[r²SCAN+rVV10] In4Te2SeS (R3m): directionally averaged hole effective mass (harmonic mean) = 0.174 m_0
[PET-MAD-S 1.6 (machine-learned potential)] Mg2AuSn (P4/mmm, #123): Voigt–Reuss–Hill shear modulus = 16.97 GPa, Hill-averaged Young's modulus = 46.38 GPa, C11 = 81.23 GPa, C12 = 48.33 GPa, C13 = 47.69 GPa, C33 = 73.07 GPa
[r2SCAN meta-GGA] LaCo4Al3 (R-3m, #166): V/N = 14 Å^3/atom
[r2SCAN meta-GGA] PtPd2In3 (P4/mmm): V/N = 18 Å^3/atom
[MACE-MPA-0 (machine-learned potential)] Al4NP2As (Cm, #8): frequency of the lowest Γ-point optical mode (negative values denote imaginary frequencies) = 90.61 cm⁻¹
[r2SCAN meta-GGA] tetragonal barium metaplumbate (I4/mcm, #140), (100) biaxial strain, ε_∥ = +2%, ε_⊥ = 0: frequency of the lowest Γ-point optical mode (negative values denote imaginary frequencies) = -54.57 cm⁻¹
[r²SCAN+SOC] Ca2PtSn (P4/mmm): formation energy per atom = -0.8 eV atom⁻¹
[MS1] A15 V3Sb (Pm-3n, #223) (remark: doubtful: the average over energy may be far from the value at the Fermi level itself, and can even change the other way): density of states N(E) averaged over approximately E_F ± 0.2 eV = 0.424 states/eV per atom
[N12] Sc2AlN (P63/mmc, #194): density of states N(E) averaged over approximately E_F ± 0.2 eV = 0.563 states/eV per atom
[DFT (PBEsol)] CuAlGe (F-43m, #216): B_0 = 92 GPa
[MACE-MPA-0 (machine-learned potential)] LiScSTe (P3m1, #156) (remark: without LO-TO splitting): highest-frequency Γ mode without LO–TO splitting = 394 cm⁻¹
[evGW0@PBEsol] magnesium acetylide (MgC2) (C2/m, #12): calculated minimum direct band gap = 5.363 eV
[MACE-MPA-0 (machine-learned potential)] BaCu2 (P6/mmm, #191): V/N = 25 Å^3/atom
[PET-OMat-S (machine-learned potential)] Zr2InN (P63/mmc), -0.75% biaxial strain in the (0001) plane: energy relative to the unstrained structure = 1.537 meV/atom, average in-plane stress (σ_xx + σ_yy)/2 (tensile > 0) = -1.847 GPa
[r2SCAN meta-GGA] Ir4Sb3AsTe4 (Cm, #8): density of states N(E) averaged over approximately E_F ± 0.4 eV = 0.058 states/eV per atom, Voigt–Reuss–Hill shear modulus = 78.23 GPa, Hill-averaged Young's modulus = 195.5 GPa, max. Γ phonon freq. (computed cell) = 236.2 cm⁻¹, mixing enthalpy with respect to Pmn21 IrAsTe and Pmn21 IrSbTe = 15.60 meV/atom, ν (Hill average) = 0.250
[DFT (PBEsol)] Zr4C2SbS (P-6m2, #187): room-temperature resistivity = 22 micro-ohm cm
[PET-OMat-S (machine-learned potential)] CuAlSn2O6 (R3, #146), at 8 gigapascals: frequency of the lowest Γ-point optical mode (negative values denote imaginary frequencies) = 84.38 cm⁻¹
[r2SCAN meta-GGA] CaTiPt2Ge (I-4m2): density of states N(E) averaged over approximately E_F ± 0.2 eV = 0.693 states/eV per atom, Drude ħω_p (rms average over x, y and z) = 3.412 eV, unscreened plasma energy in the basal plane = 3.470 eV, Drude ħω_p (c-axis component) = 3.293 eV, directionally averaged resistivity–mean free path product = 15.71 10⁻¹⁶ Ω m², in-plane ρλ product = 15.16 10⁻¹⁶ Ω m²
[DFT (PBEsol)] kesterite Cu2ZnGeTe4 (remark: without LO-TO splitting): highest-frequency Γ mode without LO–TO splitting = 212 cm⁻¹
[SevenNet-l3i5 (machine-learned potential)] TaRuNiZn (F-43m, #216): B_0 = 209 GPa
[DFT (PBEsol)] FrK2TaO4 (I-42m, #121): directionally averaged hole effective mass (harmonic mean) = 2.558 m_0, Voigt–Reuss–Hill shear modulus = 10.61 GPa, Hill-averaged Young's modulus = 28.68 GPa, C11 = 67.59 GPa, C12 = 18.48 GPa
[HSE06+BSE] SBr (Aea2): E_b^exc of the direct-exciton ground state = 1.774 eV, lowest bright exciton energy = 2.565 eV
[HSE06 hybrid DFT] AlTi (Cmme, #67): density of states N(E) averaged over approximately E_F ± 0.2 eV = 0.675 states/eV per atom, average band velocity magnitude at E_F = 2.974 10⁵ m/s
[vdW-DF2] RbK2LuBr6 (R3, #146): formation energy per atom = -2.1 eV atom⁻¹
[DFT (PBEsol)] Na2Hf2O5 (C2/m), +1.5% uniaxial strain along [100], other dimensions held (remark: without LO-TO splitting): highest-frequency Γ mode without LO–TO splitting = 786 cm⁻¹
[PET-OMAD-S (machine-learned potential)] YIn2ScN4 (Pm, #6), using the YIn2GaN4 cell parameters (remark: without LO-TO splitting): highest-frequency Γ mode without LO–TO splitting = 653 cm⁻¹
[RS-DDH] SiSSe (C2/m, #12), at 4 gigapascals: calculated band gap = 3.0 eV
[optB86b-vdW] Ta2W2Cu (I4/mmm, #139): density of states N(E) averaged over approximately E_F ± 0.2 eV = 0.629 states/eV per atom
[HSE06+BSE] Sr2HfZrO6 (Cm): RI at 589 nm (incl. excitons) = 2.041
[r2SCAN meta-GGA] ZrPd2O6 (P-31m, #162), ε = +1% along [1-100], all other strain components zero: energy relative to the unstrained structure = 1.241 meV/atom, uniaxial stress (+ tensile, − compressive) = 3.497 GPa
[SevenNet-0 (machine-learned potential)] BeZn2Ge3As6 (C2, #5): Voigt–Reuss–Hill shear modulus = 19.25 GPa, Hill-averaged Young's modulus = 52.10 GPa, ν (Hill average) = 0.353, speed of sound (longitudinal, polycrystalline) = 4.124 km s⁻¹, transverse elastic wave velocity in the polycrystal = 1.964 km s⁻¹, elastic-constant Debye temperature T_D = 233.4 K
[N12] SrRhGe3 (I4mm, #107), at 5 gigapascals: density of states N(E) averaged over approximately E_F ± 0.2 eV = 0.332 states/eV per atom